Calculated properties

optB88-vdW//rev-vdW-DF2 gives the surface reaction Ru(C2H5)_ads → Ru(CH3CH)_ads + H_ads on single-crystal Ru(10-15) (remark: the same calculation in rev-vdW-DF2 missed its lab check) a reaction barrier measured from the adsorbed reactant of 0.41 eV.
LAK on r2SCAN+rVV10 geometries predicts that Ta-substituted 2H-WSe2 (P63/mmc, 4.17% of W replaced, N_Ta = 6.7×10²⁰ cm⁻³) (bulk layered material, ordered neutral dopants, lattice constants fixed at pristine r2SCAN+rVV10 values, SOC neglected) (remark: the same calculation in HSE06 missed its lab check; the sampled k-points may miss some valleys) has a hole effective mass from the plasma frequency of 0.871 m_e and an unscreened plasma energy ħω_p of 1.03 eV.
rev-vdW-DF2 gives adsorbed SiH2Cl2 on the NH-terminated TiN(111) surface, with NH groups occupying all of the next N positions (molecular adsorption, coverage 1.08 nm⁻²) (remark: not checked against measurements; an idealized termination) an Ead (negative values indicate attraction to the surface) of -0.31 eV.
HSE06 on r2SCAN geometries predicts that a Zn atom (neighbours O at 1.99, 2.00, 2.02, 2.26 and 2.35 Å; nearest metal Ga at 2.87 Å; 4.2 Å from the defect) at an O vacancy (charge +1; the missing O was bonded to 1 Ga and 2 Zn; nearest metals Ga at 1.5 Å, Zn at 2.1 Å, Zn at 2.2 Å, Ga at 2.9 Å and Ga at 3.2 Å) in non-crystalline Ga-Zn oxide of metal composition Ga:Zn = 1:1 (remark: not checked against measurements; a learned potential made the glass; the isotropic part lacks core polarization; this form is never the stable one in HSE06) has a ⁶⁷Zn Fermi contact coupling constant of 10.1 MHz, a smallest-magnitude ⁶⁷Zn A-tensor principal component of 9.6 MHz, an intermediate-magnitude principal value of the ⁶⁷Zn hyperfine tensor of 9.9 MHz and a ⁶⁷Zn hyperfine coupling Azz (largest-magnitude principal value) of 10.9 MHz.